ordered Sn₀.₂Si₀.₈C [P3m1], antimony dopant on a silicon site (site 1 of 4), 1 out of 16; r²SCAN (remark: doubtful); ΔE_sub: 4.33 eV
Pd₈In₂Bi [Cmmm], zinc dopant on an indium site, 1 out of 6; HSE; ΔE_sub: 0.83 eV
Tl2PdFBr3 [Amm2], S substituting for Br (site 1 of 2), 1 in 12; LDA (remark: doubtful: it includes the strain energy of another functional's geometry); ΔE_sub: 1.56 eV
reidite (ZrSiO₄), vanadium dopant on a silicon site, 1 out of 4; GAM (remark: doubtful: it includes the strain energy of another functional's geometry); ΔE_sub: 1.97 eV
CsBeCl₃ [C2/m], bromine dopant on a chlorine site (3-fold site), 1 out of 18; HSE; ΔE_sub: 0.49 eV
Zr₆CN [P3̄1c], phosphorus dopant on a nitrogen site, 1 out of 4; HSE; ΔE_sub: 1.29 eV
Ag₃SbTe₄ [Pmn2₁], hafnium dopant on an antimony site, 1 out of 4; HSE (remark: doubtful: it includes the strain energy of another functional's geometry); ΔE_sub: -1.60 eV
M-YNbO₄, palladium dopant on a niobium site, 1 out of 8; GGA-PBEsol; ΔE_sub: 10.44 eV
Zr₃Pt₅ [P4/mmm], scandium dopant on a zirconium site (14-fold site), 1 out of 12; GGA-PBEsol (remark: doubtful); ΔE_sub: -0.08 eV
FeGa3 [P42/mnm], Li substituting for Fe, 1 in 8; SevenNet-l3i5 (machine-learned potential); ΔE_sub: 0.90 eV
LiNbO₂ [P6₃/mmc], antimony dopant on a niobium site, 1 out of 8; r²SCAN; ΔE_sub: 6.78 eV
L12 Fe₃Pt [Pm3̄m], lithium dopant on an iron site, 1 out of 24; GGA-PBEsol; ΔE_sub: -0.02 eV
MgPt₆Bi [P4/mmm], silver dopant on a platinum site (next to 4 Mg and 8 Pt), 1 out of 24; MACE-MPA-0 (machine-learned potential); ΔE_sub: 0.58 eV
Ru₃CoAgAl₅ [Cm], nickel dopant on a ruthenium site (next to 1 Ag, 7 Al, 2 Co and 4 Ru), 1 out of 9; r²SCAN; ΔE_sub: 0.87 eV
rock-salt TaC [Fm3̄m], zirconium dopant on a tantalum site, 1 out of 27; PET-MAD-S 1.6 (machine-learned potential); ΔE_sub: -0.74 eV
Cu2Sb-type MnAlGe, iron dopant on an aluminum site, 1 out of 8; GGA-PBEsol; ΔE_sub: 0.69 eV
Sr₃Au₂In₇ [C2/m], tin dopant on an indium site (7-fold site), 1 out of 21; WC (remark: doubtful: it includes the strain energy of another functional's geometry); ΔE_sub: -0.08 eV
Sc₄Ru₂NiGa [R3̄m], titanium dopant on a scandium site (next to 3 Ga, 1 Ni, 4 Ru and 6 Sc), 1 out of 16; PET-OMat-S (machine-learned potential); ΔE_sub: 0.11 eV
Hf₂Zr₃C₂N₃ [R3m], fluorine dopant on a carbon site (next to 3 Hf and 3 Zr), 1 out of 8; vdW-DF-cx (remark: doubtful: it includes the strain energy of another functional's geometry); ΔE_sub: -1.80 eV
Sn₃Ge₅Si₄ [Cm], antimony dopant on a tin site (next to 3 Ge and 1 Sn), 1 out of 9; LDA (remark: doubtful: it includes the strain energy of another functional's geometry); ΔE_sub: 0.36 eV
TbRuGa₃ [Pm3̄m], copper dopant on a ruthenium site, 1 out of 6; r²SCAN (remark: doubtful: the cells may be in different spin or electronic states, so their differences needn't come from the stated change); ΔE_sub: -0.37 eV
TaRu₂In [P4/mmm], tin dopant on an indium site, 1 out of 8; r²SCAN; ΔE_sub: 0.58 eV
Au₄AgCu₂ [Pbam], palladium dopant on a gold site (12-fold site), 1 out of 16; r²SCAN; ΔE_sub: -0.20 eV
Ta₂RuNiSn₂ [I4̄2d], cobalt dopant on a ruthenium site, 1 out of 4; r²SCAN; ΔE_sub: 0.62 eV